Task: estimate the r2SCAN with HSE06 band edges result for the point defect V_S in wurtzite ZnS (defect formation energy minimized over growth conditions) (remark: further charges may be stable).
Answer: formation energy (charge +2, Fermi level at VBM) -1.06 eV, formation energy (charge +1, Fermi level at VBM) 0.90 eV, formation energy (charge 0, Fermi level at VBM) 2.08 eV, formation energy (charge -1, Fermi level at VBM) 5.11 eV, formation energy (charge -2, Fermi level at VBM) 8.13 eV and formation energy (charge -3, Fermi level at VBM) 12.40 eV

Q: What does DFT-r2SCAN give for the (10-1) surface of Sc5S6 (C2/m) (ending in Sc5S6 over Sc5S6)?
A: The mean tensile surface stress (τ11 + τ22)/2 is 1.5 N/m.